Calculated properties

α-AlF3 (11-20), reaction Al* + 3 F* + NH3(g) → Al vacancy + AlF3(NH3)(g) at a top Al atom (originally bonded to 5 F), surface unit cell of 1.39 nm²; r²SCAN+rVV10 (remark: not checked against measurements); energy change of the overall reaction per etched atom: 2.41 eV
fluorinated β-Ga2O3(010), with 11.6 F per nm², reaction Ga* + 3 F* + 3 HNMe2(g) → Ga vacancy + Ga(NMe2)3(g) + 3 HF(g) at a top Ga atom (originally bonded to 3 F and 2 O), 1.37 nm² cell; rev-vdW-DF2//r²SCAN+rVV10 (remark: r2SCAN+rVV10 missed its lab check on which materials etch; the surface is metastable, as it has a lower form); energy change of the overall reaction per etched atom: 5.36 eV
ScF3(100) (5-fold-coordinated site), reaction Sc* + 3 F* + 2 HCOOH(g) → Sc vacancy + ScF(HCOO)2(g) + 2 HF(g) at a top Sc atom (originally bonded to 5 F), surface unit cell of 1.62 nm²; r²SCAN+rVV10 (remark: this method missed its lab check on which materials etch; the vacancy's form may be peculiar to r2SCAN+rVV10); energy change of the overall reaction per etched atom: 4.94 eV
HfF4(s) in C2/c, etch reaction HfF4(s) + 2 Hhfac(g) → HfF2(hfac)2(g) + 2 HF(g); RPBE//r²SCAN+rVV10 (remark: only r2SCAN+rVV10 has a lab check's verdict); energy change of the overall reaction per etched atom: 0.81 eV
F-covered bixbyite In2O3(111) with 3.4 F atoms per nm², reaction In* + 3 F* + 2 C2H6(g) → In vacancy + InF(C2H5)2(g) + 2 HF(g) at a top In atom (originally bonded to 3 O and 3 F), surface unit cell of 1.78 nm²; HSE06-D3(BJ)//r²SCAN+rVV10 (remark: r2SCAN+rVV10 missed its lab check on which materials etch); energy change of the overall reaction per etched atom: 7.39 eV
fluorine-passivated α-Al2O3(0001) with 15.3 fluorine atoms per nm², reaction Al* + 3 F* + 2 H(Me2amd)(g) → Al vacancy + AlF(Me2amd)2(g) + 2 HF(g) (Me2amd = N,N'-dimethylacetamidinate) at a top Al atom (originally bonded to 3 O and 3 F), surface unit cell of 1.37 nm²; HSE06-D3(BJ)//r²SCAN+rVV10 (remark: r2SCAN+rVV10 missed its lab check on which materials etch); energy change of the overall reaction per etched atom: 4.67 eV
fluorinated m-HfO2(-111), F areal density 18.3 × 10¹⁴ cm⁻², reaction Hf* + 4 F* + 2 Hdmae(g) → Hf vacancy + HfF2(dmae)2(g) + 2 HF(g) (dmae = 2-dimethylaminoethoxide) at a top Hf atom (originally bonded to already come out onto the surface, 6.3 Å from its site, and has 6 F), reconstructed surface, 1.31 nm² cell; r²SCAN+rVV10 (remark: this method missed its lab check on which materials etch; the last uptake includes an O atom's return to its site; the surface has many rebuilt forms, and lower ones may exist; the surface is metastable, as it has a lower form); energy change of the overall reaction per etched atom: 2.45 eV
bulk-phase Cu in Fm-3m, etch reaction Cu(s) + 2 HCl(g) + 2 N2H4(g) → CuCl2(N2H4)2(g) + H2(g); r²SCAN+rVV10; energy change of the overall reaction per etched atom: -1.20 eV
GaF3(01-12) (5-fold-coordinated site), reaction Ga* + 3 F* + NH3(g) → Ga vacancy + GaF3(NH3)(g) at a top Ga atom (originally bonded to 5 F), surface unit cell of 2.01 nm²; r²SCAN+rVV10 (remark: not checked against measurements); energy change of the overall reaction per etched atom: 3.02 eV
ZrF4(s) in C2/c, etch reaction ZrF4(s) + CH4(g) → ZrF3(CH3)(g) + HF(g); rev-vdW-DF2//r²SCAN+rVV10 (remark: only r2SCAN+rVV10 has a lab check's verdict); energy change of the overall reaction per etched atom: 4.22 eV
fluorinated (110) surface of rutile SnO2 bearing 9.3 F atoms per nm², reaction Sn* + 4 F* + 3 HCl(g) → Sn vacancy + SnFCl3(g) + 3 HF(g) at a top Sn atom (originally bonded to 5 O and 1 F), surface unit cell of 1.29 nm²; RPBE//r²SCAN+rVV10 (remark: r2SCAN+rVV10 missed its lab check on which materials etch; sensitive to the slab's thickness); energy change of the overall reaction per etched atom: 1.60 eV
NiCl2(s) in R-3m, etch reaction NiCl2(s) + CH4(g) → NiCl(CH3)(g) + HCl(g); RPBE//r²SCAN+rVV10 (remark: only r2SCAN+rVV10 has a lab check's verdict); energy change of the overall reaction per etched atom: 2.69 eV
MgF2(110), reaction Mg* + 2 F* + 2 CH4(g) → Mg vacancy + Mg(CH3)2(g) + 2 HF(g) at a top Mg atom (originally bonded to 5 F), 1.58 nm² cell; HSE06-D3(BJ)//r²SCAN+rVV10 (remark: r2SCAN+rVV10 missed its lab check on which materials etch); energy change of the overall reaction per etched atom: 9.97 eV
amorphous HfF4, reaction Hf* + 4 F* + Al(CH3)3(g) → Hf vacancy + HfF3(CH3)(g) + AlF(CH3)2(g) at a top Hf atom (originally bonded to 6 F), 1.39 nm² cell; r²SCAN+rVV10 (remark: this method missed its lab check on which materials etch; one site of one small amorphous model); energy change of the overall reaction per etched atom: 3.10 eV
Fe2O3(s) in R-3c, etch reaction 1/2 Fe2O3(s) + 3 Hacac(g) → Fe(acac)3(g) + 1.5 H2O(g); ωB97M-V//r²SCAN+rVV10 (remark: only r2SCAN+rVV10 has a lab check's verdict; another spin state is close in energy); energy change of the overall reaction per etched atom: -0.05 eV
MgCl2(s) in R-3m, etch reaction MgCl2(s) + H2O(g) → MgCl(OH)(g) + HCl(g); RPBE//r²SCAN+rVV10 (remark: only r2SCAN+rVV10 has a lab check's verdict); energy change of the overall reaction per etched atom: 2.38 eV
bulk LaF3 in P-3c1, etch reaction LaF3(s) + 2 CH4(g) → LaF(CH3)2(g) + 2 HF(g); HSE06-D3(BJ)//r²SCAN+rVV10 (remark: only r2SCAN+rVV10 has a lab check's verdict); energy change of the overall reaction per etched atom: 9.90 eV
InF3 (01-12), reaction In* + 3 F* + 3 Hhfac(g) → In vacancy + In(hfac)3(g) + 3 HF(g) at a top In atom (originally bonded to 6 F), surface unit cell of 1.17 nm²; RPBE//r²SCAN+rVV10 (remark: r2SCAN+rVV10 missed its lab check on which materials etch); energy change of the overall reaction per etched atom: 2.46 eV
bare (-111) surface of monoclinic HfO2, reaction Hf* + 4 CH3COOH(g) → Hf vacancy holding 4 H + Hf(CH3COO)4(g) at a top Hf atom (originally bonded to 6 O), surface unit cell of 1.31 nm²; ωB97M-V//r²SCAN+rVV10 (remark: r2SCAN+rVV10 missed its lab check on which materials etch; the last uptake includes an O atom's return to its site); energy change of the overall reaction per etched atom: -2.09 eV
fluorinated wurtzite ZnO(10-10), with 11.9 F per nm², reaction Zn* + 2 F* + 2 NMe3(g) → Zn vacancy + ZnF2(NMe3)2(g) at a top Zn atom (originally bonded to 4 F and 1 O), 1.34 nm² cell; rev-vdW-DF2//r²SCAN+rVV10 (remark: not checked against measurements; the surface is metastable, as it has a lower form); energy change of the overall reaction per etched atom: 0.37 eV
NiO(s) in Fm-3m, etch reaction NiO(s) + 2 Hacac(g) → Ni(acac)2(g) + H2O(g); r²SCAN+rVV10 (remark: another spin state is close in energy); energy change of the overall reaction per etched atom: 0.39 eV